{"formula": "Au₃In₂Ge", "sg": "Cmc2₁", "xc": "r²SCAN", "Au 5d projected DOS at the Fermi level (states/eV per Au atom)": 0.088, "In 5s projected DOS at the Fermi level (states/eV per In atom)": 0.14, "In 5p projected DOS at the Fermi level (states/eV per In atom)": 0.36, "Ge 4s projected DOS at the Fermi level (states/eV per Ge atom)": 0.068, "Ge 4p projected DOS at the Fermi level (states/eV per Ge atom)": 0.55}
{"formula": "Mg(IO₃)₂·4H₂O", "sg": "P2₁/c", "xc": "r2SCAN+rVV10 shifted to the HSE06 gap", "refractive index in the long-wavelength limit": 1.75, "electronic part of the relative permittivity (ε_el)": 3.08, "n(589 nm)": 1.79, "double refraction at long wavelengths": 0.111, "birefringence at a wavelength of 589 nm": 0.122, "Abbe value": 35}
{"formula": "Mg₆Ag₅Zn", "sg": "P2/m", "xc": "r²SCAN", "plasma frequency [eV]": 7.58, "root-mean-square Fermi velocity [×10⁵ m/s]": 12.4, "product of electrical resistivity ρ and carrier mean free path λ [×10⁻¹⁶ Ω m²]": 10.9, "ħω_p,min [eV]": 7.40, "maximum plasma frequency [eV]": 7.83, "ρλ product along the best axis [×10⁻¹⁶ Ω m²]": 10.2}
{"formula": "Nb₃Co₃C", "sg": "Fd3̄m", "xc": "r²SCAN", "magnetization [T]": 0.56, "spin polarization at E_F [%]": -5}
{"formula": "Rb3Dy2BiTe6", "sg": "C2/m", "xc": "r2SCAN+rVV10", "energy spacing of the two uppermost valence bands [eV]": 0.00}
{"formula": "Sc₅Sb₄S", "sg": "I4/mmm", "xc": "r²SCAN", "plasma frequency [eV]": 2.71, "root-mean-square Fermi velocity [×10⁵ m/s]": 5.03, "product of electrical resistivity ρ and carrier mean free path λ [×10⁻¹⁶ Ω m²]": 34.4, "ħω_p,min [eV]": 1.97, "maximum plasma frequency [eV]": 3.02, "ρλ product along the best axis [×10⁻¹⁶ Ω m²]": 28.3}
{"formula": "Sc₄SiSeS₂", "sg": "P2/m", "xc": "r²SCAN", "remark": "metallic, and in good metals electrons carry most of the heat", "carrier thermal conductivity at 300 K according to the Wiedemann–Franz law [W/(m·K)]": 32, "Pugh's ductility index (B/G)": 1.49, "longitudinal speed of sound [km s⁻¹]": 6.74, "shear-wave speed c_s [km s⁻¹]": 4.01, "average speed of sound [km s⁻¹]": 4.44, "Debye temp. [K]": 494, "theoretical minimum κ_L [W/(m·K)]": 1.1}
{"formula": "Lu2Rh2O7", "sg": "Fd-3m", "xc": "r²SCAN", "n(O 2p) per atom summed over filled states": 4.9, "occupied O 2p band centre relative to E_F [eV]": -3.72}
{"formula": "Ca2MgSb2", "sg": "Cmc21", "xc": "r2SCAN+rVV10", "Pugh's ductility index (B/G)": 1.54, "longitudinal speed of sound [km s⁻¹]": 4.13, "shear-wave speed c_s [km s⁻¹]": 2.44, "average speed of sound [km s⁻¹]": 2.70, "Debye temp. [K]": 260, "theoretical minimum κ_L [W/(m·K)]": 0.52}
{"formula": "RuPtGa₂", "sg": "P4/mmm", "xc": "r²SCAN", "absorption cross section per unit volume of a small sphere in water from 400 to 700 nm [μm²/μm³]": 13, "absorption cross section per unit volume of a small sphere in water from 700 to 1350 nm [μm²/μm³]": 6.2}
{"formula": "Pr₂(C₂O₄)(HPO₃)₂·4H₂O", "sg": "P1̄", "xc": "r²SCAN", "elastic tensor component C44 [GPa]": 14.3, "elastic tensor component C55 [GPa]": 13.2, "elastic tensor component C66 [GPa]": 20.3, "elastic tensor component C14 [GPa]": -0.9, "elastic tensor component C15 [GPa]": 6.6, "elastic tensor component C16 [GPa]": -7.9}
{"formula": "CsFeF3", "sg": "Cmmm", "xc": "r2SCAN+U", "electron density-of-states effective mass [mₑ]": 19, "N_c at 300 K [per cm³]": 2e+21, "gap to the next-higher conduction band in the same spin channel [eV]": 0.16, "m*_DOS,h [mₑ]": 30, "N_V (300 K) [per cm³]": 4e+21, "energy offset ΔE to the next same-spin valence band [eV]": 1.96}